Relaxed structures from a DFT study of the reaction N2O* → N2* + O* on Mo(110) precovered with 1.7 PhEt per nm²

They can include metastable forms and reference structures, such as a clean host or a free molecule. Learned potentials proposed many of the starting structures, and made any amorphous part.

A slab (C24H30Mo100), relaxed in rev-vdW-DF2 with the first 50 atoms held:
154
Lattice="13.6343 0 0 -4.5448 12.8545 0 0 0 25" pbc="T T F"
Mo 0 0 6
Mo 2.727 0 6
Mo 5.454 0 6
Mo 8.181 0 6
Mo 10.907 0 6
Mo -0.909 2.571 6
Mo 1.818 2.571 6
Mo 4.545 2.571 6
Mo 7.272 2.571 6
Mo 9.998 2.571 6
Mo -1.818 5.142 6
Mo 0.909 5.142 6
Mo 3.636 5.142 6
Mo 6.363 5.142 6
Mo 9.089 5.142 6
Mo -2.727 7.713 6
Mo 0 7.713 6
Mo 2.727 7.713 6
Mo 5.454 7.713 6
Mo 8.181 7.713 6
Mo -3.636 10.284 6
Mo -0.909 10.284 6
Mo 1.818 10.284 6
Mo 4.545 10.284 6
Mo 7.272 10.284 6
Mo 0.909 1.286 8.226
Mo 3.636 1.286 8.226
Mo 6.363 1.286 8.226
Mo 9.089 1.286 8.226
Mo 11.816 1.286 8.226
Mo 0 3.856 8.226
Mo 2.727 3.856 8.226
Mo 5.454 3.856 8.226
Mo 8.181 3.856 8.226
Mo 10.907 3.856 8.226
Mo -0.909 6.427 8.226
Mo 1.818 6.427 8.226
Mo 4.545 6.427 8.226
Mo 7.272 6.427 8.226
Mo 9.999 6.427 8.226
Mo -1.818 8.998 8.226
Mo 0.909 8.998 8.226
Mo 3.636 8.998 8.226
Mo 6.363 8.998 8.226
Mo 9.089 8.998 8.226
Mo -2.727 11.569 8.226
Mo 0 11.569 8.226
Mo 2.727 11.569 8.226
Mo 5.454 11.569 8.226
Mo 8.181 11.569 8.226
Mo 4.551 2.567 10.438
Mo 12.722 2.574 10.426
Mo 0.913 5.129 10.448
Mo 6.363 5.129 10.44
Mo 9.066 5.143 10.446
Mo 2.723 7.72 10.444
Mo 8.19 7.712 10.43
Mo -3.636 10.298 10.449
Mo 4.546 10.291 10.438
Mo -1.812 12.845 10.44
Mo 6.361 12.852 10.439
Mo 5.439 0.004 10.456
Mo 8.185 -0.001 10.458
Mo 13.624 0.014 10.469
Mo 1.833 2.556 10.469
Mo 7.275 2.578 10.467
Mo 10.017 2.561 10.451
Mo 3.652 5.139 10.472
Mo 11.795 5.153 10.467
Mo 0.005 7.701 10.457
Mo 5.459 7.703 10.471
Mo 10.897 7.733 10.453
Mo -0.903 10.272 10.473
Mo 1.826 10.286 10.454
Mo 7.268 10.285 10.478
Mo 0.917 1.285 12.533
Mo 6.369 1.27 12.631
Mo 9.095 1.306 12.638
Mo 0.009 3.858 12.573
Mo 8.247 3.865 12.561
Mo 10.941 3.884 12.554
Mo -0.867 6.428 12.582
Mo 1.816 6.431 12.612
Mo 4.503 6.467 12.563
Mo -1.806 8.967 12.589
Mo 0.916 8.974 12.609
Mo 3.622 8.985 12.594
Mo 6.316 8.996 12.569
Mo 0.01 11.512 12.571
Mo 2.69 11.538 12.56
Mo -2.718 11.566 12.57
Mo 8.197 11.573 12.644
Mo 3.631 1.268 12.725
Mo 11.835 1.304 12.721
Mo 2.711 3.872 12.652
Mo 5.46 3.865 12.699
Mo 7.284 6.443 12.662
Mo 10.017 6.404 12.736
Mo 9.096 8.981 12.699
Mo 5.442 11.564 12.726
C 7.529 8.165 14.624
C 3.128 2.702 14.748
C 7.794 12.738 14.745
C 9.5 0.249 14.79
C 5.104 1.219 14.772
C 10.395 1.4 14.785
C 5.975 2.389 14.758
C 3.997 3.877 14.777
C 8.509 5.896 14.755
C 7.339 6.735 14.838
C 9.986 7.893 14.824
C 6.904 11.582 14.784
C 11.826 1.23 14.933
C 3.672 1.367 14.934
C 5.421 3.712 14.914
C 9.872 6.437 14.9
H 6.644 8.775 14.899
C 8.84 8.762 14.871
C 5.484 11.771 14.939
H 5.526 0.277 15.137
H 8.474 0.399 15.14
H 7.004 2.258 15.111
H 9.989 2.352 15.141
H 2.104 2.841 15.112
H 3.571 4.814 15.147
H 8.398 4.849 15.088
H 8.818 12.583 15.104
H -2.694 8.31 15.174
H 7.307 10.66 15.194
H 6.437 6.392 15.348
H 6 4.468 15.442
H 8.941 9.716 15.391
H 4.891 11.009 15.445
H 1.857 0.381 15.501
H 0.061 2.058 15.546
H 12.38 3.227 15.508
H 10.808 4.613 15.502
H -1.759 6.016 15.563
H -1.25 12.214 15.586
C 2.922 0.378 15.799
C 12.624 2.188 15.787
C 10.844 5.683 15.782
C 3.046 0.692 17.295
C 12.398 1.971 17.289
C 10.538 5.84 17.277
H 2.647 1.692 17.523
H 9.523 5.484 17.513
H 4.099 0.669 17.615
H 12.666 0.945 17.584
H 11.342 2.133 17.555
H 10.601 6.896 17.581
H -0.624 2.668 17.882
H 11.252 5.267 17.888
H -2.054 12.812 17.898
